When a freestanding sheet of ZnI2 is calculated with GGA-PBEsol, the mean in-plane Young's modulus of the sheet is 31.55 N/m.
When a sheet of ZnIn2S4 is calculated with MACE-MPA-0 (machine-learned potential), the mean in-plane Young's modulus of the sheet is 78.66 N/m.